Simulation summary

formula  space group  system  method  remark  result
ferroelectric Pca2_1 Hf0.5Zr0.5O2(111) film sandwiched between Ru(0001) electrodes under short-circuit conditions  -  6 cation planes thick, ordered alloy, hcp Ru strained to fit the film, abrupt single-domain model, polarization counted from cubic fluorite, with Pt in place of the metal of the electrode's first plane at its top interface, polarized away from the top interface  LDA on r²SCAN+rVV10 geometries  not checked against measurements  through-thickness electric field in the film (positive along P, negative against it) -1.8 MV/cm
rocksalt PbS  -  P_{Pb}  HSE06 + a hydrogenic model with r²SCAN's band mass  spin-orbit coupling matters here, and is left out; this method missed its lab check  E(+1/0) - E_VBM 0.80 eV; E_CBM - E(+1/0) 0.00 eV
hexagonal Ru  P6_3/mmc, no. 194  F randomly substituted for Ru, 3.1 per 100 lattice sites  GGA-PBEsol  many defects may have changed form on relaxing  closest F···F contact 2.23 Å; minimum interatomic distance r_min for F-Ru pairs 2.05 Å; closest Ru···Ru contact 2.50 Å
cubic Rh  Fm-3m, no. 225  pair of substitutional chlorine (replacing rhodium) and interstitial oxygen atoms, 108-site supercell, 2.30 Å apart, sharing no host neighbours, O beside 3 Rh  r²SCAN  -  V_rel(pair) − ΣV_rel(isolated defects) -1.4 Å^3; largest displacement among the host lattice atoms 0.23 Å; partial charge on chlorine from Bader analysis -0.32 e; nearest Cl–Rh separation 2.28 Å; displacement of Cl from the ideal lattice site 0.68 Å; partial charge on oxygen from Bader analysis -0.81 e
O-vacancy defect near the SiO2–4H-SiC(1-100) interface  -  0.4 Å into the amorphous SiO2 from interface 1, at a site bonded to 2 Si  HSE  one site in one model; a metastable level; this method missed its lab check; includes rebonding  vertical +2 → +1 trap level referenced to the VBM of 4H-SiC 2.04 eV; reorganization energy in the final charge state, q = +2 → +1 1.40 eV; total mass-weighted displacement, +2/+1 11.0 amu^½ Å
ferroelectric Pca2_1 Hf0.5Zr0.5O2(001) film sandwiched between W(110) electrodes under short-circuit conditions  -  8 cation planes thick, ordered alloy, bcc W strained to fit the film, abrupt single-domain model, polarization counted from cubic fluorite, with 1/6 O removed for each outermost cation at its top interface, polarized toward the top interface  r²SCAN+rVV10  not checked against measurements  through-thickness electric field in the film (positive along P, negative against it) 1.9 MV/cm
gas-phase dissociative ionization WF6(thf) + e⁻ → WF5(thf) + F⁺ + 2 e⁻  -  thf: tetrahydrofuran  ωB97M-V//ωB97X-D3(BJ)  not checked against measurements  thermodynamic threshold (T = 0 K) 21.11 eV
beta-Ga2O3  C2/m  Ca on Ga's site next to Hf on Ga's site, charge +1, spin 1/2, on the Ga site with 6 O at a mean 2.00 Å and the Ga site with 6 O at a mean 2.00 Å, about C1 symmetry, nucleus: Ca with 6 O at 2.15 to 2.31 Å, part of the defect, 2.29 Å from the atom with the most spin  r²SCAN on HSE06 geometries  -  calcium-43 NQCC -3.33 MHz; N↑ − N↓ in the atom's Voronoi cell -0.003 electrons
ζ-Nb2O5  -  Rh_{Nb}  r²SCAN  -  d_min(Rh–O), q = +2 1.81 Å; rhodium displacement from the lattice site in the +2 charge state 0.20 Å; d_min(Rh–O), q = +1 1.80 Å; rhodium displacement from the lattice site in the +1 charge state 0.18 Å; d_min(Rh–O), q = -1 1.89 Å; rhodium displacement from the lattice site in the -1 charge state 0.21 Å
amorphous In-Ga-Zn oxide (In:Ga:Zn = 5:1:3)  -  In atom (bonded to 4 O; 3.06 Å from the defect) at interstitial H (charge +1; as a hydroxyl; nearest metals In at 2.5 Å, Ga at 2.5 Å, Zn at 2.9 Å, In at 2.9 Å and In at 3.1 Å)  r²SCAN  such values missed their lab check, which had only other elements; a learned potential made the glass; includes a lasting rearrangement of the glass  ¹¹⁵In NQCC (C_Q) 250 MHz; asymmetry parameter of the nuclear quadrupole interaction 0.62
3C-GaP  -  Zn_{i}, in the lowest form on its migration path  GGA-PBEsol  a rival form or path lies close; not checked against measurements  minimum principal component of the elastic dipole tensor for q = 0 (positive = expansive) 7.7 eV; P_2 (q = 0), elastic dipole tensor eigenvalue with P_1 ≤ P_2 ≤ P_3 (positive for expansion) 7.7 eV; maximum eigenvalue of the elastic dipole tensor P_ij for q = 0 (positive = expansive) 9.2 eV
hydroxylated monoclinic HfO2(-111), with 2.3 terminal OH and 2.3 bridging OH per nm²  -  band of the bend of OH bonded to two Hf (the 3rd highest in wavenumber of 3 such; one mode per cell) at the reacting site after the step O-H* + HfCl4 → O-HfCl3* + HCl, 1.3 nm² cell  rev-vdW-DF2  not checked against measurements; the product may have lower forms  infrared intensity per cell for polarization perpendicular to the surface 64 km/mol
a single Ti adatom on Al(110)  -  -  GGA-PBEsol  the same calculation in r2SCAN+rVV10 missed its lab check on barriers; the adatom is metastable, as it's lower once it enters or rearranges the surface  hopping diffusion barrier E_hop along the next-easiest direction after the easiest 1.804 eV; E_exch, barrier for swapping with a top-layer atom 0.075 eV
α-Al2O3  R-3c  Pt on Al's site, net spin 2 μB at charge -1 and 1 μB at charge -2  r²SCAN  one charge is never the lowest (negative U); such values missed their lab check  Franck–Condon relaxation energy in charge state -1 after a vertical transition from charge state -2 2.43 eV; Huang–Rhys factor S for relaxation in charge state -1 from the geometry of charge state -2 110; effective phonon energy at charge -1, -1/-2 configuration coordinate 20 meV; Franck–Condon relaxation energy in charge state -2 after a vertical transition from charge state -1 1.76 eV; Huang–Rhys factor S for relaxation in charge state -2 from the geometry of charge state -1 97; effective phonon energy at charge -2, -1/-2 configuration coordinate 15 meV
zircon-type HfSiO4  -  Si_{Hf}–La_{Hf} center, charge -2, spin 1/2, about C1 symmetry, nucleus: La with 8 O at 2.29 to 2.46 Å, part of the defect, 3.29 Å from the atom with the most spin  DD-PBE0 on HSE06 geometries  the isotropic part lacks core polarization  ¹³⁹La Fermi contact hyperfine coupling 5.64 MHz; anisotropic ¹³⁹La hyperfine coupling constant b (A∥ = a + 2b) 0.76 MHz
a free-standing (001) film of 6 cation layers cut from polar orthorhombic (Pca21) Hf0.5Zr0.5O2  -  polar axis c, Hf and Zr in alternate planes, 1×2 cell, with 2 × (OH⁻ added on the positive face and H⁺ added on the negative face), doped with 1 Ta for Hf and 1 N for O per 53 Å² cell, dopants in the outermost cation layer at the polarization's negative face  r²SCAN+rVV10  not checked against measurements; sensitive to the arrangement of H  doping-induced shift of the vacuum level at the positive polar face relative to that at the negative polar face -1.04 eV
decomposition of surface-bound SiH2Cl2 to surface-bound SiH2Cl and Cl on Si-terminated CoSi2(111) bearing an Cl precoverage of 9.0 per nm²  -  1.12 nm² cell  harmonic transition-state theory on RPBE//rev-vdW-DF2  the surface itself rearranges; the layer rearranges into a higher form than its reference, and a lower one may exist; the barrier may be too high, as the path starts above the reactants' lowest state; may include a further rebuilding of the surface  log10 of the reverse rate coefficient in s⁻¹ per surface site at 300 °C, for unit coverages of the reacting species -4.7
pristine GaN(10-10)  -  surface Ga atom (bonded to 3 N, and to N of the adsorbate; level with the adsorbate-free surface's top heavy atom) beside intact adsorbed pyridine, coverage 1.01 per nm²  HSE06 ΔSCF on r²SCAN+rVV10 geometries  its lab check passed, but had no case like this  ΔBE(Ga 2p3/2) vs. the substrate peak 0.37 eV
Rh/Nb(110) (single adatom)  -  -  r²SCAN+rVV10  -  minimum adatom–Nb distance in the ground-state adsorption geometry 2.44 Å; Δz from the clean surface's topmost atom, at the most stable binding site 1.79 Å; net atomic charge from Bader analysis at the most stable site -0.93 e; magnitude of the adatom's Hirshfeld magnetic moment (spin only) at the lowest-energy site 0.00 Bohr magnetons
aqueous oxidation of the Si-Ge bond of SiH2-Ge on an edge of a ten-atom cage cut from silicon and capped with H, as on a (100) face, with Si elsewhere (a cluster model of SiGe) by HO2⁻  -  3 further explicit waters, etchant at 1 mol/L, multistep oxidation  r²SCAN-D4/SMD//B3LYP-D4  this method missed its lab check; ωB97M-V's barriers for Ge and SiGe are far above those from measured etch rates  effective activation Gibbs energy at 25 °C (maximum rise above the lowest preceding minimum, reactants included) 36.7 kJ/mol; log10 k (Eyring, per bond, k in s⁻¹, 25 °C, 1 M etchant) 6.4
ordered Hf0.5Zr0.5O2  Pc, no. 7  Ge_{Hf}, net spin 0 μB at charge 0 and 1 μB at charge -1  HSE  one charge is never the lowest (negative U); one vibration describes it poorly; such values missed their lab check  Huang–Rhys factor S for relaxation in charge state 0 from the geometry of charge state -1 43; effective phonon energy at charge 0, 0/-1 configuration coordinate 39 meV; effective phonon energy at charge -1, 0/-1 configuration coordinate 28 meV
MoO2(acac)2 on O-precovered Mo(110) (9.1 O per nm²)  -  1.75 nm² cell, acac: acetylacetonate  RPBE//rev-vdW-DF2  the same calculation in rev-vdW-DF2 missed its lab check on clean surfaces; an adsorbed state may be short-lived  adsorption energy relative to that on the clean surface (positive = destabilized) 1.42 eV
InGaZnO4 (space group R3m) doped with 3.1×10²¹ cm⁻³ B on 25% of the Zn sites  -  crystal with Ga and Zn in separate layers, periodic array of neutral dopants, at the undoped r2SCAN lattice, site symmetry m, no spin-orbit coupling  TASK on r²SCAN geometries  the same calculation in HSE06 missed its lab check; the host is distorted throughout the cell; another form is close in energy, and other methods may prefer it  optical effective mass for E ∥ c (pure host, rigid bands, equal electron count) 1.07 m₀; optical effective mass perpendicular to the c axis (undoped host, rigid bands, same electron concentration) 0.549 m₀
Al diffusion along the Σ11 (113)[1-10] symmetric tilt grain boundary in fcc Ir  -  -  GGA-PBEsol  the same calculation in r2SCAN missed its lab check  ΔE_seg (reference: most stable solute site in bulk Ir, negative = segregation favored) -0.23 eV
the reaction Al(acac)* → Al* + acac* on Al-terminated NiAl(100)  -  acac: acetylacetonate  rev-vdW-DF2  this method puts whole depositions too far uphill  ΔE_r (each adsorbed species calculated separately) -0.66 eV
Si dangling bond with mixed back-bonding (two O, one Si) near SiO2-covered Si(110)  -  1.4 Å into the amorphous SiO2 from interface 1, total charge 0, reaction: Si• + NH3 → Si-NH2 + H  HSE06 + transition-state theory with a kT/h prefactor  one path at one site in one model; the bonds that change differ from those named; the released atom ends up bonded, not free; only one step of a longer route, starting from an intermediate; not checked against measurements  decadic logarithm of the ZPVE-corrected rate constant of the reverse reaction in s⁻¹ at 125 °C 7.2; decadic logarithm of the ZPVE-corrected rate constant of the reverse reaction in s⁻¹ at 400 °C 9.8
trigonal Pt2Al3  P-3m1, no. 164  unsupported 1.06-nm-thick nanosheet with (01-12) faces, made, 15 atomic layers  PBEsol + non-self-consistent spin-orbit coupling on rescaled r²SCAN geometries  -  N(E_F) 0.276 states/(eV atom)
a-In-Hf-O (In:Hf = 5:1) containing an H_i defect  -  155-atom sample no. 1  HSE06 (relaxed in HSE06) + transition-state theory with r²SCAN prefactors  a learned potential made the glass; the activation energy is too high, to judge by measurements on In-Ga-Zn oxides  defect diffusivity at 100 °C in charge state +1, as log10(D in cm²/s) -18.5; defect diffusivity at 200 °C in charge state +1, as log10(D in cm²/s) -14.9; defect diffusivity at 300 °C in charge state +1, as log10(D in cm²/s) -12.6; defect diffusivity at 400 °C in charge state +1, as log10(D in cm²/s) -10.9
GaN (P63mc) with Zr on 2.78% of the Ga sites (1.2×10²¹ cm⁻³)  -  periodic array of neutral dopants, at the undoped r2SCAN lattice  r²SCAN  not checked against measurements  (E_F − E_CBM)_SOC − (E_F − E_CBM)_noSOC for the rigid-band pristine host with the same number of electrons 0.000 eV
gas-phase dissociative electron attachment e⁻ + TeMe(OtBu) → Te(OtBu)⁻ + CH3  -  -  B2GP-PLYP-D3(BJ)//ωB97X-D3(BJ)  not checked against measurements  thermodynamic threshold (T = 0 K) 0.39 eV
gas-phase dissociative ionization e⁻ + Ti(NMe2)2 → Ti(NMe2) + NMe2⁺ (rearranged) + 2 e⁻  -  -  B2GP-PLYP-D3(BJ)//ωB97X-D3(BJ)  not checked against measurements; a ground state's spin is unsure  thermodynamic threshold (T = 0 K) 9.35 eV
the gas-phase ligand exchange TaH3Cl2 + SiH4 → TaH4Cl + SiH3Cl  -  -  transition-state theory with Eckart tunneling on ωB97M-V//ωB97X-D3(BJ)  not checked against measurements  log10 of the ratio of reaction rate to collision rate at 100 °C in the high-pressure limit -16.7; log10 of the ratio of reaction rate to collision rate at 200 °C in the high-pressure limit -14.2; log10 of the ratio of reaction rate to collision rate at 300 °C in the high-pressure limit -12.6; log10 of the ratio of reaction rate to collision rate at 400 °C in the high-pressure limit -11.4